Compound, Symmetry, Method, Computed band gap [eV]
Y2RuNi3, R-3m, HSE06 hybrid DFT, 0.00